First-principles data

m-HfO2, Hf-site Lu complexed with Hf-site Ta, charge -1, spin 1/2, about C1 symmetry, nucleus: O with 1 Hf at 2.00 Å, 1 Ta at 2.02 Å and 1 Lu at 2.25 Å, 2.02 Å from the atom with the most spin / DFT-HSE06 / principal component of A(¹⁷O) with the smallest absolute value -2.89 MHz / principal component of A(¹⁷O) with the second-largest magnitude 8.17 MHz / ¹⁷O principal hyperfine coupling constant (largest in magnitude) 8.85 MHz / core spin-polarisation contribution to A_iso(¹⁷O) 1.05 MHz
clean Si(001)-2×1, band of the wag of SnH2 bonded to Ge (one mode per cell) at the reacting site after the step SnH4(g) → SnH3* + H* (at neighbouring atoms of two dimers in one row (bare Si and bare Ge)), 2.4 nm² cell / DFT-PBEsol (remark: the product may have lower forms) / harmonic wavenumber 424 cm-1
4H-SiC:Bi (P63mc, 1.56% of C sites, [Bi] = 7.6×10²⁰ cm⁻³), neutral dopants periodically arranged on hexagonal sites (4 Si neighbors, symmetry 3m), undoped lattice constants from r2SCAN, SOC omitted / HSE06 on r²SCAN geometries (remark: not checked against measurements; another form is close in energy, and other methods may prefer it) / electron Fermi energy (E_F − E_c) from the unperturbed host band structure at the same carrier concentration 0.288 eV / rigid-band density of states at the Fermi level of the undoped host at the same electron concentration 5.6e+21 per eV per cm³
reaction Mn(CF3)(CO)5(g) → Mn(CO)5(g) + CF3(g) / B2GP-PLYP-D3(BJ)//ωB97X-D3(BJ) (remark: not checked against measurements) / BDE at 0 K 1.94 eV
AlN(10-10) (clean surface), intact adsorbed SiMe3(NHSiMe3), surface coverage 0.59 nm⁻² / r²SCAN on r²SCAN+rVV10 geometries (remark: at best metastable, as a reacted form is lower) / adsorbate-induced VL shift vs. the surface before adsorption -1.03 eV
CH2CHCH2 on Si-terminated MnP-type RhSi(011) (cell axes b < a < c) pre-covered with 15.2 Si/nm², surface cell area 1.58 nm² / optB88-vdW//rev-vdW-DF2 (remark: the same calculation in rev-vdW-DF2 missed its lab check on clean surfaces) / ΔE_f [CH4(g)/H2(g) reference] 1.93 eV / ΔE_ads relative to the clean surface (positive = weaker adsorption) -0.18 eV
4H-SiC (P63mc), interstitial Au, 4H polytype, charge +2, spin 1/2, about Cs symmetry, nucleus: C with 3 Si at 1.82 to 1.83 Å and 1 Au at 2.04 Å, 3.63 Å from the atom with the most spin / DFT-HSE06 / smallest-magnitude principal component of the carbon-13 HFC tensor -5.22 MHz / A(¹³C) principal value (second largest in magnitude) -5.65 MHz / A(¹³C) principal value (largest in magnitude) 22.0 MHz / core spin-polarisation contribution to the ¹³C Fermi contact term -10.1 MHz
amorphous indium-zinc oxide (1:2 In:Zn), O atom (neighbours Zn at 2.00 Å (which has 4 O), Zn at 2.05 Å (4 O), In at 2.20 Å (6 O), In at 2.22 Å (5 O)), defect-free quenched configuration #7, spectral broadening 1 eV, measured ZnO peak used as the energy calibration standard / r²SCAN with a full core hole (remark: not checked against measurements; a learned potential made the glass) / O K-edge XANES peak height (absolute cross section, peak 1 of 3) 1.07 Mb / X-ray absorption cross-section σ at the 2nd of 3 O K-edge peaks 0.70 Mb / photoabsorption cross-section σ at the 3rd of 3 O K-edge peaks 0.62 Mb
polar o-phase ZrO2 (Pca2_1) doped with La on 6.25% of cation sites, with 1.56% of the O sites vacant for charge compensation and a further 3.12% vacant uncompensated, zero stress, single Zr30La2O61 SQS cell, homogeneous polarization switching with polar and spacer layers interchanged / r²SCAN+rVV10 (remark: not checked against measurements; an electronic state is unsure) / energy difference between the reversed and initial states at fixed dopant positions 27.0 meV per formula unit
ordered Hf0.5Zr0.5O2 (Pc), Hf-site La complexed with Hf-site Y, polar orthorhombic, layer-by-layer Hf/Zr ordering on (001), defect charge 0 / DFT-r2SCAN / Bader effective charge of an individual O atom at a distance of 4.2 Å from the defect center -1.34 e / Bader effective charge of an individual Zr atom at a distance of 4.8 Å from the defect center 2.65 e / Bader effective charge of an individual O atom at a distance of 5.4 Å from the defect center -1.34 e / Bader effective charge of an individual O atom at a distance of 6.5 Å from the defect center -1.30 e
the reaction CH3OH* → CH3O* + H* on Ru(0001) precovered with 1.3 hfac per nm², 1.59 nm² cell, hfac: hexafluoroacetylacetonate / harmonic transition-state theory on RPBE//rev-vdW-DF2 (remark: the barrier may be too high, as the path starts above the reactants' lowest state) / log10 of the forward rate coefficient in s⁻¹ at 200 °C 4.7 / log10 of the forward rate coefficient in s⁻¹ at 300 °C 6.3 / log10 of the forward rate coefficient in s⁻¹ at 400 °C 7.5 / log10 k_b (s⁻¹ per site, unit coverages) at 300 °C 1.6
third activated complex formed as H3PO4 breaks the Si–N bond of SiF3-NHSiH3 (a cluster mimicking silicon nitride) in aqueous solution, 1 further explicit water, etchant at 1 mol/L, associative path; at this point: Si-O forms / B3LYP-D4/C-PCM / Si–N distance to the leaving group 1.927 angstrom / magnitude of the unstable-mode frequency 56 cm-1 / Si-O distance (forming bond) 2.941 angstrom / angle of the bond being formed to the leaving-group bond 82 °
IrSi (Pnma), migration of the Ga interstitial, lattice parameters b < a < c / DFT-r2SCAN (remark: not checked against measurements) / migration barrier E_m (∥ [010]) 0.55 eV / E_m in the (100) plane 1.20 eV / migration energy for three-dimensional diffusion 1.51 eV / formation energy of the highest transition state for Ga migration, referenced to bulk Ga 2.49 eV / relative energy of the true interstitial configuration, referenced to the most stable configuration with the atom on a host site 0.42 eV / E_m for the direct interstitial mechanism, solute never residing on a host site 1.56 eV
second transition state in the aqueous cleavage of the Si-O bond of Si(CH2OH)(OH)2-OSiH3 (a cluster model of a low-k film or a silane's monolayer) by HF with H3O⁺, 3 further explicit waters, etchant at 1 mol/L, its parts already together, associative path; at this point: H transfer / ωB97M-V/SMD//B3LYP-D4 / Wiberg bond index (WBI) for the Si-O bond to the departing group 0.43 / IAO-derived charge of the silicon center 1.81 e / IAO charge q(O) of the leaving atom -0.92 e
bare Cu(111), ordered monolayer of the alcohol C10H5F17O (R-OH → RO* + ½ H2, R = 1H,1H,2H,2H-perfluorodecyl), 2.6 molecules per nm², 1 per cell / rev-vdW-DF2 (remark: this kind of calculation missed its lab check; such tilts were far too large) / inclination of the molecular tails to the surface normal 49 °
TiC(100) at zero adsorbate coverage, etch step CF4(g) → CF3 (near the surface, with no covalent bond to it) + F (on 1 Ti) (CF4 breaking its C-F bond), 1.21 nm² surface cell / transition-state theory on RPBE//r²SCAN+rVV10 (remark: not checked against measurements) / log10 of the rate per vacant site in s⁻¹ for barrier crossing from the gas phase, 1 Torr and 25 °C -28.6 / log10 of the rate per vacant site in s⁻¹ for barrier crossing from the gas phase, 1 Torr and 250 °C -14.7 / log10 of the rate per vacant site in s⁻¹ for barrier crossing from the gas phase, 1 Torr and 600 °C -7.0